{"formula": "α′-Ag3In", "sg": "Pm-3m, no. 221", "xc": "DFT (PBE)", "average Fermi velocity [10⁵ m/s]": 12.23}
{"formula": "LaTe", "sg": "P6_3/mmc, no. 194", "xc": "DFT-LDA", "average Fermi velocity [10⁵ m/s]": 4.253}
{"formula": "CrB-type CaSi", "sg": "Cmcm", "case": "at 8 GPa", "xc": "DFT-LDA", "remark": "doubtful", "average Fermi velocity [10⁵ m/s]": 3.382}
{"formula": "AuAg2In", "sg": "P3m1", "xc": "r2SCAN meta-GGA", "remark": "doubtful", "average Fermi velocity [10⁵ m/s]": 11.96}
{"formula": "Al2Sn", "sg": "Fm-3m", "case": "on the lattice of Mg2Sn", "xc": "DFT (PBEsol)", "average Fermi velocity [10⁵ m/s]": 7.956}
{"formula": "LuIn3", "sg": "Pm-3m", "xc": "optB86b-vdW", "remark": "doubtful", "average Fermi velocity [10⁵ m/s]": 7.470}
{"formula": "Ag", "xc": "DFT (PBE)", "average Fermi velocity [10⁵ m/s]": 14.18, "polarization-averaged intraband plasma energy [eV]": 9.234, "orientationally averaged ρλ figure of merit [10⁻¹⁶ Ω m²]": 8.337, "measured": "plasma energy = 8.88 eV (Drude fit to reflectance)"}
{"formula": "VN", "sg": "P-6m2, no. 187", "case": "on the lattice of TaN", "xc": "DFT (PBEsol)", "average Fermi velocity [10⁵ m/s]": 2.083}
{"formula": "AuLi", "sg": "P6_3/mmc, no. 194", "xc": "WC", "remark": "doubtful", "average Fermi velocity [10⁵ m/s]": 7.915}
{"formula": "NiAs-type NiS", "xc": "RPBE", "remark": "doubtful", "average Fermi velocity [10⁵ m/s]": 3.395}
{"formula": "rock-salt LaSb", "case": "-2% biaxial strain in the (001) plane", "xc": "DFT-LDA", "average Fermi velocity [10⁵ m/s]": 5.821, "strain energy per atom [meV/atom]": 14.99, "average in-plane stress (tensile positive) [GPa]": -3.822}
{"formula": "alpha-Ta2C", "sg": "P-3m1", "case": "+3% uniaxial strain along [0001]", "xc": "DFT (PBEsol)", "remark": "doubtful", "average Fermi velocity [10⁵ m/s]": 3.797, "polarization-averaged intraband plasma energy [eV]": 3.413, "free-carrier plasma energy in the ab plane [eV]": 3.305}
{"formula": "B2 ScRu", "xc": "PBE+SOC", "remark": "doubtful", "average Fermi velocity [10⁵ m/s]": 4.823}
{"formula": "AuCu2In", "sg": "P3m1, no. 156", "case": "on the lattice of AuAg2In", "xc": "DFT (PBE)", "remark": "doubtful", "average Fermi velocity [10⁵ m/s]": 9.620}
{"formula": "L12 TiPd3", "sg": "Pm-3m", "case": "+0.8% uniaxial strain along [001]", "xc": "r2SCAN meta-GGA", "average Fermi velocity [10⁵ m/s]": 2.675, "polarization-averaged intraband plasma energy [eV]": 2.675, "free-carrier plasma energy in the ab plane [eV]": 2.660, "free-carrier plasma energy in the c direction [eV]": 2.704, "orientationally averaged ρλ figure of merit [10⁻¹⁶ Ω m²]": 30.98, "ρλ figure of merit for basal-plane transport [10⁻¹⁶ Ω m²]": 31.07}
{"formula": "hcp Mg", "case": "+1.5% biaxial strain in the (10-10) plane", "xc": "DFT (PBEsol)", "remark": "doubtful", "average Fermi velocity [10⁵ m/s]": 9.403, "strain energy per atom [meV/atom]": 0.611}
{"formula": "AuCu3-type ScIn3", "sg": "Pm-3m", "xc": "DFT (PBE)", "remark": "doubtful", "average Fermi velocity [10⁵ m/s]": 6.518}
{"formula": "CoTi2", "sg": "Fm-3m, no. 225", "xc": "DFT (PBE)", "remark": "doubtful", "average Fermi velocity [10⁵ m/s]": 2.743}
{"formula": "fcc Ca", "sg": "Fm-3m", "case": "at 6 GPa", "xc": "r²SCAN+D3(BJ)", "average Fermi velocity [10⁵ m/s]": 3.262}
{"formula": "B2 IrAl", "xc": "r2SCAN meta-GGA", "average Fermi velocity [10⁵ m/s]": 5.012}
{"formula": "CaSn", "sg": "Cmcm, no. 63", "xc": "revPBE", "remark": "doubtful", "average Fermi velocity [10⁵ m/s]": 3.854}
{"formula": "CaGe", "sg": "Cmcm", "xc": "DFT (PBE)", "remark": "doubtful", "average Fermi velocity [10⁵ m/s]": 4.050}
{"formula": "BeSnS2", "sg": "P3m1, no. 156", "case": "on the lattice of BeZnS2", "xc": "DFT (PBEsol)", "remark": "doubtful", "average Fermi velocity [10⁵ m/s]": 4.649}
{"formula": "ZrNbMo2", "sg": "Fm-3m, no. 225", "xc": "r2SCAN meta-GGA", "average Fermi velocity [10⁵ m/s]": 5.428, "G_H [GPa]": 32.55, "Young's modulus E in the Hill approximation [GPa]": 92.27, "c11 [GPa]": 285.1, "c12 [GPa]": 136.8, "c44 [GPa]": 17.37}
{"formula": "B2 CoAl", "sg": "Pm-3m, no. 221", "case": "+2% uniaxial strain along [001]", "xc": "optB86b-vdW", "remark": "doubtful", "average Fermi velocity [10⁵ m/s]": 2.875}
{"formula": "CuAl2", "sg": "P-3m1", "xc": "DFT (PBEsol)", "remark": "doubtful", "average Fermi velocity [10⁵ m/s]": 9.287}
{"formula": "NaCl-type ZnSe", "xc": "DFT-LDA", "average Fermi velocity [10⁵ m/s]": 4.999, "E − E_ZB [meV/atom]": 159.2}
{"formula": "YGa2", "sg": "P6/mmm, no. 191", "case": "-2.25% biaxial strain in the (11-20) plane, other dimensions held", "xc": "DFT-LDA", "average Fermi velocity [10⁵ m/s]": 6.402}
{"formula": "PbSn2", "sg": "Fm-3m, no. 225", "case": "on the lattice of PtSn2", "xc": "PBE+SOC", "average Fermi velocity [10⁵ m/s]": 11.59}
{"formula": "CsCl-type ZrRu", "xc": "WC", "remark": "doubtful", "average Fermi velocity [10⁵ m/s]": 6.232}
{"formula": "CuAl", "sg": "R-3m, no. 166", "xc": "DFT (PBEsol)", "remark": "doubtful", "average Fermi velocity [10⁵ m/s]": 7.724}
{"formula": "L12 PdCu3", "case": "on the lattice of AuCu3", "xc": "PBE+SOC", "remark": "doubtful", "average Fermi velocity [10⁵ m/s]": 6.243}